Computed values

According to rev-vdW-DF2, gaseous Co(C6H10)(C5H5) (C6H10 has SMILES C=C(C)C(=C)C) (from the crystal structure (P21/c, Z = 4, primitive cell)) has a lowest vibrational frequency in the harmonic approximation of 7 cm^-1.

According to r2SCAN, an ordered alloy with P on 1 of 16 Ru sites in Ru (ruthenium metal) in No. 194 (neutral Ru15P cell of symmetry Pm, in tension along [0001], other stresses relaxed) (remark: run without spin, though a magnetic state lies lower at the highest stress; the cell distorts with no load, and only one orientation of that was followed) has a [2-1-10] lateral strain at a longitudinal tensile strain of 1% of -0.3 %, a [2-1-10] lateral strain at a longitudinal tensile strain of 2.5% of -0.6 %, a [2-1-10] lateral strain at a longitudinal tensile strain of 5% of -1.1 %, a [2-1-10] lateral strain at a longitudinal tensile strain of 7.5% of -1.4 %, a [2-1-10] lateral strain at a longitudinal tensile strain of 8.8% of -1.6 % and a [2-1-10] lateral strain at a longitudinal tensile strain of 10% of -1.8 %.

According to TASK on r²SCAN geometries, cubic ZnS (F-43m) with In on 3.12% of the Zn sites (8.0×10²⁰ cm⁻³) (periodic array of neutral dopants, at the undoped r2SCAN lattice, no spin-orbit coupling) (remark: not checked against measurements) has a v_doped/v_undoped (conduction band velocity, supercell folding corrected, at the filling level for one electron per dopant) of 0.98, a Bloch character of the unfolded conduction band at the filling level for one electron per dopant atom of 84 %, a projection of the conduction band onto In atoms at the Fermi energy for one electron per dopant atom of 0.9 % and a pre-doping CB weight on the replaced atom at E_F for 1 e⁻ per dopant of 1.4 %.

At the rev-vdW-DF2//r²SCAN+rVV10 level, the reaction NH2* + H* → NH* + H2(g) (elimination from an adsorbed fragment; the group's H leaves with the other site's H) at two bonded surface atoms (Al-NH2 and N-H) on otherwise clean AlN(10-10) (1.23 nm² cell) (remark: not checked against measurements; other bonds change too; the path's product lies well above the lowest; the surface rearranged as it relaxed) shows a desorption energy E_des (gaseous product) of 0.09 eV.

According to TASK, near-interface Cu_In in an a-HfO2/a-In3GaZn2O8 stack (site in the amorphous In3GaZn2O8 film, 0.6 Å off interface 2, CN = 6 (O)) (remark: one site in one model; includes a wider rearrangement of the stack; involves a charge at which the stack's own anions bond to each other; not converged with the cell's size; a broken-symmetry spin state) has an effective correlation energy U_eff at charge state +1 of -1.12 eV.

According to r2SCAN, the carbon-copper pair (C_O–Cu_i) in α-quartz silicon dioxide in No. 154 (M_tot = 1 μ_B at q = 0, M_tot = 0 μ_B at q = -1, metastable state at q = -1) (remark: such barriers missed their lab check, and real ones can be far lower) has a classical electron capture barrier at charge 0 from the configuration coordinate diagram of 0.23 eV and a Marcus-theory energy barrier to electron capture, initial charge 0 of 0.19 eV.

At the r²SCAN ΔSCF on r²SCAN+rVV10 geometries level, a surface O atom (bonded to 2 Hf, and to Si of the adsorbate; 0.1 Å above the adsorbate-free surface's top heavy atom) beside intact adsorbed Si2H6 on clean (001)-oriented monoclinic HfO2 surface (adsorbate coverage of 0.95 per nm²) (remark: its lab check passed, but had no case like this; the surface is metastable, as it has a lower form; at best metastable, as a reacted form is lower; a bond of the surface opens) shows an O 1s binding energy (referenced to the vacuum level of the adsorbate-free surface, calibrated to one measured line) of 536.63 eV, an O 1s chemical shift referenced to the substrate's own O 1s line of 0.58 eV, an initial-state part of BE(O 1s) − BE(substrate O 1s) of 0.27 eV and an O 1s XPS shift due to final-state effects, measured from the substrate's own peak of 0.31 eV.

At the r²SCAN molecular dynamics level, the recoil ejection of O from the surface of reconstructed β-Ga2O3(010) surface, free of adsorbates (outermost O atom held by 2 O-Ga bonds to the surface, recoil direction 50° from the outward normal with random open azimuth, 1.37 nm² cell, 0 K) (remark: not checked against measurements; a weaker kick sends it skimming sideways, and might free it in the end) shows a recoil energy threshold of 9.18 eV and a recoil threshold in units of the frozen-atom removal energy of 1.45.